Sc$_4$Hf$_{11}$NbN$_{16}$ in P4/mmm by LDA -> bulk modulus 289 GPa
Nd$_{28}$C$_2$O$_{41}$ in P3, point defect V$_\text{Nd}^{0}$ by r2SCAN (remark: 4f moments left out) -> ΔM$_{tot}$ per vacancy 1 μ_B
BaMg$_3$Ga$_2$Ge$_2$O$_{10}$Cl$_2$ in P$\bar{1}$ by HSE06 -> calculated minimum direct band gap 5.63 eV, ρ 4.32 g/cc
TlPa$_3$O$_8$ in P$\bar{3}$m1 by HSE06 -> calculated energy band gap 2.82 eV
HfAuAl in F$\bar{4}$3m by r2SCAN -> enthalpy of formation -0.60 eV atom⁻¹
Ni$_{27}$Bi$_{15}$S$_{16}$ in P1 by r2SCAN -> ρ 8.47 g/cc, signed distance to the hull of all other phases (positive above) 27 meV atom⁻¹, cohesion energy 3.85 eV atom⁻¹, Fermi-level density of states 0.35 per eV per atom
PrClF$_2$ in Pnma by r2SCAN+rVV10 -> average volume per atom 17.6 Å³/atom
Sr$_2$Si$_3$O$_8$ in P2$_1$, (100) surface by r2SCAN -> surface energy 0.85 J/m²
LiNd$_3$CuHf(SO$_4$)$_4$(TeO$_3$)$_4$ in P1 by HSE06 -> average volume per atom 13.9 Å³/atom
AgMg2ZnGaTe5 in C2221 by r2SCAN+rVV10 -> ρ 4.99 g/cc, cohesion energy 3.02 eV atom⁻¹
Lu$_2$Sc$_4$MoN$_8$ in Cm by r2SCAN -> enthalpy of formation -1.71 eV atom⁻¹
CrNb$_{10}$VAsTe$_{15}$ in Pm by r2SCAN -> ρ 7.39 g/cc, signed distance to the hull of all other phases (positive above) 62 meV atom⁻¹, cohesion energy 4.42 eV atom⁻¹, Fermi-level density of states 0.42 per eV per atom